Calculated properties

Task: estimate the HSE06 result for the Mg_Ga defect in monoclinic gallium oxide (charge +1, spin 1, on the Ga site with 6 O at a mean 2.00 Å, about C1 symmetry, nucleus: Ga with 4 O at 1.81 to 1.90 Å, 3.34 Å from the atom with the most spin) (remark: the isotropic part lacks core polarization).
Answer: isotropic hyperfine parameter a(⁶⁹Ga) -29.4 MHz and ⁶⁹Ga anisotropic hyperfine parameter b (A∥ = a + 2b) -0.51 MHz

Q: What does r2SCAN on HSE06 geometries give for the Ga_N defect in wurtzite gallium nitride (#186) (charge +1, spin 3/2, about C3v symmetry, nucleus: Ga with 3 N at 1.92 Å and 1 Ga at 2.33 Å, 2.33 Å from the atom with the most spin, mean of 3 alike) (remark: the isotropic part lacks core polarization; in a test radical the isotropic part was over 25% off the all-electron value)?
A: The isotropic hyperfine parameter a(⁶⁹Ga) is 108 MHz and the ⁶⁹Ga anisotropic hyperfine parameter b (A∥ = a + 2b) is 24.7 MHz.

Task: estimate the r2SCAN on HSE06 geometries result for the F_i defect in InGaZnO4 (IGZO) (#10) (Ga and Zn ordered in rows, charge +2, spin 3/2, about Cs symmetry, nucleus: Ga with 5 O at 1.89 to 2.10 Å, 1.9 Å from the atom with the most spin) (remark: the isotropic part lacks core polarization; in a test radical the isotropic part was over 25% off the all-electron value).
Answer: isotropic hyperfine parameter a(⁶⁹Ga) -31.0 MHz and ⁶⁹Ga anisotropic hyperfine parameter b (A∥ = a + 2b) -0.71 MHz